Computed values

α-cristobalite SiO$_{2}$(101) surface with 4.9 single silanol groups per nm², band of the Ru-O stretch of OH bonded to Ru (mixed with the skeletal bend at C bonded to O and Ru; skeletal bend at Ru bonded to two C and three O; one mode per cell) at the reacting site after the step O-Ru(C5H5)(CO)2* + H2O → O-Ru(OH)(CO)2* + CpH (earlier: RuCpEt(CO)2 binds at O-H and loses Et as C2H6), 1.6 nm² cell | r2SCAN+rVV10 (remark: not checked against measurements; the product may have lower forms; less sure, as it couples to atoms that were held) | infrared intensity (per cell, field normal to the surface) 8.4 km/mol